First-principles data

GFN1-xTB (tight binding) gives Ga2Al4P3As3 (Pm, no. 6) (-1.5% biaxial strain in the (001) plane, other dimensions held) a strain energy of 5.261 meV per atom and a mean in-plane stress σ∥ (positive = tensile) of -2.673 GPa.
mBEEF predicts that SiN2 (Pa-3) (-1.2% uniaxial strain along [001]) has a strain energy of 2.906 meV per atom and a uniaxial tensile stress (negative in compression) of -9.124 GPa.
r2SCAN gives ZrNbSi2Bi2 (P4mm) (+1.2% uniaxial strain along [001]) a strain energy of 1.063 meV per atom and a uniaxial tensile stress (negative in compression) of 1.444 GPa.
SevenNet-l3i5 (machine-learned potential) gives perovskite-type Mn4C (+3.6% uniaxial strain along [001], other dimensions held) a strain energy of 12.83 meV per atom and a uniaxial tensile stress (negative in compression) of 9.859 GPa.
SevenNet-0 (machine-learned potential) gives USbBi (P4/nmm) (+3.6% biaxial strain in the (100) plane) a strain energy of 9.917 meV per atom and a mean in-plane stress σ∥ (positive = tensile) of 1.701 GPa.
PET-OMAD-S (machine-learned potential) gives YNiGe2 (Cmcm) (+1% biaxial strain in the (010) plane) a strain energy of 1.168 meV per atom and a mean in-plane stress σ∥ (positive = tensile) of 1.080 GPa.
r2SCAN predicts that tetragonal SrTiO3 (I4/mcm, no. 140) (+1.5% biaxial strain in the (110) plane) has a strain energy of 5.870 meV per atom and a mean in-plane stress σ∥ (positive = tensile) of 5.422 GPa.
SevenNet-0 (machine-learned potential) gives MoReS2Te2 (Imm2, no. 44) (+1.6% biaxial strain in the (001) plane) a strain energy of 1.389 meV per atom and a mean in-plane stress σ∥ (positive = tensile) of 0.569 GPa.
PET-OMat-S+D3(BJ) (machine-learned potential) predicts that tetradymite-type Bi2Se2Te (+4.5% biaxial strain in the (11-20) plane) has a strain energy of 19.01 meV per atom and a mean in-plane stress σ∥ (positive = tensile) of 1.984 GPa.
r2SCAN predicts that SnSi4Ge5 (Imm2, no. 44) (+2.25% shear strain between [100] and [001]) has a strain energy of 2.442 meV per atom and a shear stress of 1.524 GPa.
PET-MAD-S 1.6 (machine-learned potential) gives Mo2O3 (R-3c) (+1% uniaxial strain along [11-20]) a strain energy of 0.816 meV per atom and a uniaxial tensile stress (negative in compression) of 2.452 GPa.
PET-OMat-S (machine-learned potential) gives the Mn-Ru compound MnRu3 (Pmmn, no. 59) (+1.2% biaxial strain in the (001) plane) a strain energy of 5.851 meV per atom and a mean in-plane stress σ∥ (positive = tensile) of 5.705 GPa.
PET-OMAD-S (machine-learned potential) gives A15 V3Pd (+3.38% shear strain between [001] and [110]) a strain energy of 3.481 meV per atom and a shear stress of 2.471 GPa.
PBEsol gives In3AlAs2Sb2 (P-4m2, no. 115) (+2.4% uniaxial strain along [100]) a strain energy of 2.965 meV per atom and a uniaxial tensile stress (negative in compression) of 1.499 GPa.
SevenNet-l3i5 (machine-learned potential) gives the Nb-V-Mo compound Nb4V2Mo3 (P-3m1, no. 164) (-1% biaxial strain in the (0001) plane) a strain energy of 1.570 meV per atom and a mean in-plane stress σ∥ (positive = tensile) of -1.541 GPa.
PBEsol predicts that Al6C3N2 (R-3m) (-1% uniaxial strain along [1-100]) has a strain energy of 0.920 meV per atom and a uniaxial tensile stress (negative in compression) of -2.448 GPa.
MACE-MPA-0 (machine-learned potential) gives A15 Ti3Ir (+0.75% uniaxial strain along [110]) a strain energy of 0.259 meV per atom and a uniaxial tensile stress (negative in compression) of 0.714 GPa.
r2SCAN gives Sr4Ti3O10 (I4/mmm) (+1.5% shear strain between [110] and [001]) a strain energy of 0.807 meV per atom and a shear stress of 1.355 GPa.
PBEsol gives the Ru-Co compound Ru3Co2 (I4/mmm, no. 139) (+2.4% uniaxial strain along [001], other dimensions held) a strain energy of 8.515 meV per atom and a uniaxial tensile stress (negative in compression) of 9.446 GPa.
r²SCAN+rVV10 gives AgGaS2 (R-3m) (+1.5% shear strain between [11-20] and [1-100]) a strain energy of 0.516 meV per atom and a shear stress of 0.549 GPa.
CHGNet 0.3.0 (machine-learned potential) gives Ag5Pd3Al (Imm2) (-2.4% biaxial strain in the (010) plane) a strain energy of 6.953 meV per atom and a mean in-plane stress σ∥ (positive = tensile) of -2.585 GPa.
GFN1-xTB (tight binding) gives Ge3Sn3Si2 (Cm, no. 8) (+0.5% biaxial strain in the (001) plane) a strain energy of 0.343 meV per atom and a mean in-plane stress σ∥ (positive = tensile) of 0.417 GPa.
PBEsol predicts that the titanium aluminum nitride Ti4AlN3 (P6_3/mmc, no. 194) (+1.8% shear strain between [1-100] and [11-20]) has a strain energy of 1.680 meV per atom and a shear stress of 2.797 GPa.
r2SCAN predicts that the Pt-In compound Pt2In3 (P-3m1, no. 164) (-3% uniaxial strain along [11-20]) (remark: doubtful) has a strain energy of 5.232 meV per atom.
HSE06 predicts that the calcium iridium oxide CaIrO3 (P6_322, no. 182) (+1.5% biaxial strain in the (0001) plane) (remark: doubtful) has a strain energy of 3.799 meV per atom.
LDA predicts that Cd4S2SeTe (P3m1, no. 156) (-1% uniaxial strain along [0001]) has a strain energy of 0.538 meV per atom and a uniaxial tensile stress (negative in compression) of -0.624 GPa.
r2SCAN gives Cs2UO4 (I4/mmm) (+1.5% biaxial strain in the (001) plane) a strain energy of 4.215 meV per atom and a mean in-plane stress σ∥ (positive = tensile) of 2.099 GPa.
PET-OMat-S (machine-learned potential) predicts that the Fe-Pt-Zn compound FePt4Zn (P4/mmm, no. 123) (-4.5% biaxial strain in the (001) plane, other dimensions held) has a strain energy of 67.61 meV per atom and a mean in-plane stress σ∥ (positive = tensile) of -21.87 GPa.
EAM (force field) gives B19 TiAu martensite (+1.5% uniaxial strain along [010]) a strain energy of 0.792 meV per atom and a uniaxial tensile stress (negative in compression) of 0.910 GPa.
r²SCAN+D4 gives C2Cl4N3P (Cmcm, no. 63) (+0.75% biaxial strain in the (010) plane) a strain energy of 0.119 meV per atom and a mean in-plane stress σ∥ (positive = tensile) of 0.119 GPa.
MEAM (force field) gives the V-Pd compound VPd3 (Fmmm, no. 69) (-1% biaxial strain in the (001) plane) a strain energy of 1.117 meV per atom and a mean in-plane stress σ∥ (positive = tensile) of -1.235 GPa.
PET-MAD-S 1.6 (machine-learned potential) predicts that Sn5STe4 (Imm2, no. 44) (+3% biaxial strain in the (100) plane, other dimensions held) has a strain energy of 14.38 meV per atom and a mean in-plane stress σ∥ (positive = tensile) of 1.984 GPa.